Computed values

| Compound | Symmetry | System | Theory | Remark | Result |
|---|---|---|---|---|---|
| ordered AlSb0.125As0.875 | F-43m | Bi-on-Al substitution, ordered alloy, 16e Wyckoff site, 4-fold As coordination, average bond length 2.48 Å | HSE06 | spin-orbit coupling matters here, and is left out; a charge may not be stable | (2+/1+) CTL above the VBM 0.19 eV; (2+/1+) CTL below the CBM 1.48 eV |
| fluorinated monoclinic HfO2(-111), with 18.3 F per nm² | - | Si atom (bonded to 2 H and 2 N) of intact adsorbed SiH2(NHtBu)2, coverage 0.76 per nm² | r2SCAN+rVV10 | the surface is metastable, as it has a lower form; a bond of the surface opens | shortest Si–H bond length 1.48 Å; longest Si–H bond length 1.57 Å; shortest Si–N bond length 1.68 Å; longest Si–N bond length 1.70 Å; height z (z = 0 at the top heavy atom of the adsorbate-free surface) 1.3 Å |
| 4H-SiC | - | C self-interstitial next to As incorporated on the Si sublattice (C_i–As_Si), most stable geometry for each charge state | DD-r2SCAN | not checked against measurements | minimum principal component of the elastic dipole tensor for q = 0 (positive = expansive) 8.8 eV; intermediate eigenvalue of the elastic dipole tensor in charge state 0 (positive for lattice expansion) 12.3 eV; elastic dipole tensor, max. principal value (q = 0, > 0 for expansion) 39.8 eV |
| HF-mediated Sn–O bond scission in aqueous Sn(CH3)2(OH)-OSn(OH)2CH3 (a molecular model of a tin-oxo photoresist) | - | 3 additional explicit waters, etchant concentration 1 mol/L, via initial coordination of the entering group to the metal | ωB97M-V/SMD//B3LYP-D4 | this method missed its lab check; includes the metal's uptake of water; the metal may hold too few waters; forms with a further bridge, which can be much lower, were left out | relative Gibbs energy of the pre-reactive complex (25 °C, separated reactants as zero) -18.7 kJ mol⁻¹; Gibbs free energy of the first transition state (Sn-F bond formation and 3 H transfers) relative to the separated reactants at 25 °C -0.1 kJ mol⁻¹; G(first intermediate) − G(separated reactants) at 25 °C (intermediate with the bond intact and a new non-water group on the metal) -36.0 kJ mol⁻¹; free energy of the second transition state (2 hydrogen transfers) with respect to the isolated reactants at 25 °C -7.4 kJ mol⁻¹; ΔG(IM2) relative to isolated reactants (bond unbroken, new metal-bound group other than H₂O, T = 25 °C) -38.1 kJ mol⁻¹; ΔG of the product complex vs. separated reactants (25 °C) -24.9 kJ mol⁻¹ |
| MoO2I2* dissociation to MoO2I* + I* on B/Mo(321) with 16.2 B atoms/nm² | - | simulation cell of 1.11 nm² in the surface plane | harmonic transition-state theory on optB88-vdW//rev-vdW-DF2 | the same calculation in rev-vdW-DF2 missed its lab check on clean surfaces' barriers; it may split as it lands; the search may have missed a lower arrangement of the layer; no saddle was found on the path; may be too fast, as any rise to the separated fragments isn't counted | decadic logarithm of the forward rate coefficient in s⁻¹ at 200 °C 13.0; decadic logarithm of the forward rate coefficient in s⁻¹ at 300 °C 13.1; decadic logarithm of the forward rate coefficient in s⁻¹ at 400 °C 13.1 |
| alpha-quartz SiO2 | P3221 | Ge on Si's site next to Sn on Si's site, charge -1, spin 1/2, about C1 symmetry, nucleus: O with 1 Ge at 1.71 Å and 1 Sn at 2.08 Å, 2.08 Å from the atom with the most spin | r2SCAN on HSE06 geometries | a lower, rearranged state exists; the sign means little, as η is near 1 | eQV_zz/h at the ¹⁷O nucleus 5.63 MHz |
| gas-phase protolysis MoCp2Cl2 + HCOOH → Mo(HCOO)CpCl2 + CpH | - | - | transition-state theory with Eckart tunneling on ωB97M-V//ωB97X-D3(BJ) | this method missed its lab check on rates; needs a change of spin, so may be far slower; another path, which needs no crossing of spins, may set the rate | common logarithm of the limiting high-pressure second-order rate constant in cm³/(molecule·s) at 100 °C via the triplet pathway -30.9; common logarithm of the limiting high-pressure second-order rate constant in cm³/(molecule·s) at 200 °C via the triplet pathway -27.6; common logarithm of the limiting high-pressure second-order rate constant in cm³/(molecule·s) at 300 °C via the triplet pathway -25.3; common logarithm of the limiting high-pressure second-order rate constant in cm³/(molecule·s) at 400 °C via the triplet pathway -23.6 |
| HfF4 (-111) | - | reaction Hf* + 4 F* + 2 HNMe2(g) → Hf vacancy + HfF2(NMe2)2(g) + 2 HF(g) at a top Hf atom (originally bonded to 6 F), lateral cell area of 1.78 nm² | HSE06-D3(BJ)//r2SCAN+rVV10 | r2SCAN+rVV10 missed its lab check on which materials etch | net reaction energy per atom removed 4.93 eV |
| [Cu(C2H8N2)3]2+ cation in aqueous media | - | octahedral, doublet, ligand bound by 6 amine N; ligand, in any protonation state: ethylenediamine | ωB97M-V/SMD//B3LYP-D4 with 12 explicit outer waters | - | Σq_IAO(outer H2O) 0.18 e |
| rock salt ZnO with Se on 2.08% of the anion sites | - | unstrained Zn48O47Se supercell | HSE06 on r2SCAN+rVV10 geometries | the same calculation in r2SCAN+rVV10 missed its lab check | E − Ewz 293.2 meV per formula unit |
| RuCp2 adsorbed on Ru(0001) precovered with 3.8 CO per nm² | - | simulation cell of 1.59 nm² in the surface plane | optB88-vdW//rev-vdW-DF2 | the same calculation in rev-vdW-DF2 missed its lab check on clean surfaces | adsorption energy (negative values indicate binding) -1.45 eV; coverage-induced change in adsorption energy from the clean surface (positive if weaker) -0.38 eV |
| rutile TiO2 | - | Ru incorporated on the Ti sublattice (Ru_Ti), charge +1, spin 3/2, about D2h symmetry, nucleus: O with 3 Ti at 1.94 to 1.99 Å, 4.57 Å from the atom with the most spin, mean of 8 alike | DD-PBE0 on HSE06 geometries | - | isotropic hyperfine parameter a for ¹⁷O -0.11 MHz; anisotropic ¹⁷O hyperfine coupling constant b (A∥ = a + 2b) -0.28 MHz; net spin within the atom's Voronoi cell 0.004 electrons |